In8SSe5Te2, 2D sheet, -1.5% uniaxial strain in its plane, at right angles to a shortest lattice vector | PBE+D3(BJ) | VBM depth below vacuum: 5.81 eV
ordered AlSe0.5S0.5, 2D sheet | PBEsol | VBM depth below vacuum: 6.04 eV
S4SeTe3Ti4, 2D sheet | HSE06 (remark: doubtful: the k-points may have missed a band edge, or a crossing of bands) | VBM depth below vacuum: 4.70 eV
Bi2GaSbTe6, 2D sheet | r2SCAN (remark: doubtful) | VBM depth below vacuum: 5.29 eV